Computed values

crystal & symmetry & theory & net moment [μB per atom] \\
\hline
Ba2MnS4 & I4/mmm & r²SCAN+rVV10 & 0.45 \\